[HSE06-D3(BJ)//r2SCAN+rVV10] a-SiO₂ with 4.1 OH/nm², etch step (*O)3Si(OH) + H2O(g) → (*O)2Si(OH)2 + *OH (H2O breaking the Si-O back bond), at a site where one Si atom starts bonded to O at 1.59, O at 1.61, O at 1.64, O at 1.65 Å, 1.45 nm² cell (remark: r2SCAN+rVV10 missed its lab check on barriers; a higher saddle may lie on the way; one patch of a glass that a learned potential made; one site of one small amorphous model; the surface is metastable, as it has a lower form): activation barrier (from the adsorbed state) = 1.71 eV, transition-state energy (relative to the separated reactants) = 0.97 eV, reverse barrier = 2.10 eV
[ωB97M-V//r2SCAN+rVV10] hydrogen-covered silicon (110) surface, reaction SnH4(g) + H* → SnH3* + H2(g) (exchange with a surface group; the molecule's Sn atom gives one of its own H atoms to the leaving group, and takes the surface's) at a surface Si atom, 1.25 nm² cell (remark: not checked against measurements): activation barrier (from the adsorbed state) = 2.22 eV, transition-state energy (relative to the separated reactants) = 1.99 eV, reverse barrier (from the adsorbed products) = 2.44 eV, overall barrier (largest rise from any state to a later one, desorption included) = 2.22 eV